Within DD-PBE0 on HSE06 geometries, a Ca-for-Y substitution next to a Ge-for-Y substitution in cubic yttrium oxide (Ia-3) (charge +1, spin 1/2, on the Y site with 6 O at a mean 2.28 Å and the Y site with 6 O at a mean 2.28 Å, about C1 symmetry, nucleus: Ca with 6 O at 2.32 to 2.60 Å, part of the defect, 2.38 Å from the atom with the most spin) is found to have a ⁴³Ca quadrupolar coupling constant CQ of -4.33 MHz and an atomic spin population (Voronoi partitioning) of -0.004 electrons.
Ca on Hf's site next to F on O's site in monoclinic HfO2 (P21/c) (charge 0, spin 1/2, on the O site with 3 Hf at a mean 2.08 Å, about C1 symmetry, nucleus: Ca with 1 F at 2.23 Å and 6 O at 2.25 to 2.38 Å, part of the defect, 2.35 Å from the atom with the most spin) was studied in r2SCAN on HSE06 geometries (remark: this charge is never the stable one; the sign means little, as η is near 1), where its ⁴³Ca quadrupolar coupling constant CQ equals 3.30 MHz.
A Ca-for-Ga substitution next to a Zr-for-Ga substitution in monoclinic gallium oxide (charge +1, spin 1/2, on the Ga site with 6 O at a mean 2.00 Å and the Ga site with 6 O at a mean 2.00 Å, about C1 symmetry, nucleus: Ca with 6 O at 2.15 to 2.31 Å, part of the defect, 2.29 Å from the atom with the most spin) was studied in r2SCAN on HSE06 geometries, where its ⁴³Ca quadrupolar coupling constant CQ equals -3.24 MHz and its atomic spin population (Voronoi partitioning) equals -0.003 electrons.